Relaxed structures from a DFT study of the aqueous equilibrium [Cd(C2O4)(H2O)4] ⇌ [Cd(C2O4)(OH)(H2O)3]⁻ + H⁺; ligand, in any protonation state: oxalate

They can include metastable forms and fragments. Learned potentials proposed many of the starting structures.

A dissolved species (2 C, 1 Cd, 5 H and 7 O atoms, charge -1, singlet), relaxed in B3LYP-D4 in a continuum of water:
15
pbc="F F F"
Cd 0.338 -0.04 -0.664
O 0.273 -1.982 0.572
C -0.785 -2.168 1.252
O -1.003 -3.144 1.992
C -1.906 -1.062 1.139
O -1.662 -0.071 0.375
O -2.95 -1.216 1.793
O -0.203 2.292 -1.043
O 1.787 0.853 0.994
O 1.304 -0.439 -2.511
H -1.153 2.439 -0.909
H 2.324 0.155 1.404
H 1.248 0.363 -3.051
H 2.43 1.481 0.626
H -0.042 2.538 -1.968

A dissolved species (2 C, 1 Cd, 3 H and 6 O atoms, charge -1, singlet), relaxed in B3LYP-D4 in a continuum of water:
12
pbc="F F F"
Cd -0.076 -0.643 0.941
O 1.656 -0.077 -2.878
C 1.203 -0.056 -1.724
O 0.656 -1.047 -1.133
C 1.305 1.293 -0.91
O 0.841 1.285 0.28
O 1.823 2.273 -1.464
O -2.308 -0.245 0.281
O -0.327 -1.713 2.712
H -2.368 0.467 -0.378
H -2.869 0.047 1.019
H 0.465 -1.583 3.255

A dissolved species (2 C, 1 Cd, 7 H and 8 O atoms, charge -1, singlet), relaxed in B3LYP-D4 in a continuum of water:
18
pbc="F F F"
Cd -0.998 0.546 0.114
O 1.874 -1.427 -1.564
C 1.16 -2.032 -0.719
O 1.501 -2.348 0.453
C -0.282 -2.376 -1.143
O -1.178 -1.498 -0.909
O -0.487 -3.48 -1.684
O 0.64 1.054 -1.492
O -2.994 1.264 -0.028
O -0.066 2.437 1.299
O -0.062 -0.616 1.919
H 0.503 -0.038 2.457
H 0.89 2.509 1.139
H 1.266 1.713 -1.153
H -3.046 2.099 0.459
H 0.54 -1.308 1.547
H 1.174 0.238 -1.651
H -0.437 3.265 0.955

A dissolved species (2 C, 1 Cd, 1 H and 5 O atoms, charge -1, singlet), relaxed in B3LYP-D4 in a continuum of water:
9
pbc="F F F"
Cd 0.473 -1.073 0.785
O 1.233 0.323 -0.74
C 0.375 1.167 -1.177
O 0.601 2.027 -2.036
C -1.075 1.086 -0.561
O -1.275 0.179 0.321
O -1.928 1.888 -0.957
O 1.167 -2.635 1.913
H 0.431 -2.962 2.452

A dissolved species with 12 outer waters (2 C, 1 Cd, 29 H and 19 O atoms, charge -1, singlet), relaxed in B3LYP-D4 in a continuum of water:
51
pbc="F F F"
Cd 0.108 0.558 -0.578
O 0.285 -0.851 1.237
C -0.797 -1.226 1.791
O -0.886 -1.958 2.791
C -2.128 -0.706 1.139
O -2.004 0.138 0.197
O -3.211 -1.136 1.569
O -0.495 2.69 -1.33
O 2.167 1.483 0.007
O 0.523 -0.209 -2.569
H -1.461 2.764 -1.555
H 2.836 0.76 -0.092
H 1.234 -0.877 -2.499
H 2.43 2.18 -0.653
H -0.031 2.713 -2.197
O 2.743 -0.988 2.396
H 2.815 -0.049 2.681
H 1.837 -1.021 1.996
O 2.821 3.303 -1.88
H 3.742 3.206 -2.165
H 2.277 2.92 -2.613
O -5.707 -1.957 5.124
H -5.05 -2.353 4.501
H -6.543 -2.394 4.907
O 2.591 1.792 2.734
H 2.441 1.834 1.76
H 3.4 2.303 2.886
O -3.122 2.854 -1.99
H -3.243 3.266 -2.859
H -3.346 1.894 -2.119
O 3.832 -0.678 -0.056
H 3.567 -0.897 0.877
H 4.794 -0.564 -0.045
O -3.553 0.182 -2.076
H -3.1 0.094 -1.206
H -2.917 -0.224 -2.717
O 2.605 -2.136 -2.06
H 3.252 -2.285 -2.766
H 3.103 -1.659 -1.356
O -3.871 -3.054 3.378
H -3.524 -2.368 2.755
H -3.084 -3.405 3.821
O -1.684 -0.967 -3.735
H -0.804 -0.699 -3.306
H -1.657 -0.593 -4.628
O 1.373 -2.616 4.288
H 2.041 -2.099 3.795
H 0.551 -2.426 3.78
O 1.064 2.121 -3.563
H 0.877 2.186 -4.51
H 0.908 1.153 -3.284

A dissolved species with 12 outer waters (2 C, 1 Cd, 31 H and 20 O atoms, charge -1, singlet), relaxed in B3LYP-D4 in a continuum of water:
54
pbc="F F F"
Cd 0.576 0.06 -0.372
O 0.716 -1.862 1.002
C -0.263 -2.036 1.769
O -0.467 -3.067 2.463
C -1.315 -0.874 1.881
O -0.994 0.215 1.316
O -2.374 -1.085 2.501
O -0.731 1.903 -1.271
O 1.888 1.448 1.035
O 2.038 -0.208 -1.97
H -1.661 1.586 -1.198
H 2.851 1.227 0.945
H 2.338 0.69 -2.202
H 1.77 2.346 0.654
H -0.547 1.982 -2.239
O -1.139 -1.232 -1.557
H -0.816 -1.097 -2.48
H -1.939 -0.668 -1.466
O -2.914 -4.437 2.272
H -3.628 -3.793 2.387
H -2.095 -3.902 2.353
O -3.177 0.633 -1.114
H -3.883 0.803 -1.755
H -3.611 0.643 -0.22
O -4.192 0.756 1.434
H -3.699 1.584 1.615
H -3.633 0.072 1.876
O -2.097 2.664 1.769
H -1.656 1.794 1.609
H -1.947 3.164 0.953
O 4.491 0.663 0.838
H 4.407 -0.112 0.22
H 5.053 1.299 0.371
O 2.458 2.66 -2.62
H 2.112 3.15 -1.838
H 3.183 3.198 -2.97
O 0.266 -0.712 -3.881
H 1.003 -0.579 -3.208
H 0.041 0.209 -4.117
O 1.141 3.672 -0.4
H 0.289 3.228 -0.618
H 0.926 4.584 -0.156
O 1.269 -5.185 2.231
H 0.854 -5.883 2.759
H 0.653 -4.416 2.308
O 0.083 2.141 -3.879
H 0.991 2.399 -3.582
H -0.246 2.884 -4.405
O 4.009 -1.425 -0.81
H 4.694 -1.609 -1.47
H 3.251 -0.971 -1.318
O -1.199 -2.916 5.156
H -0.998 -2.928 4.195
H -2.132 -2.659 5.202
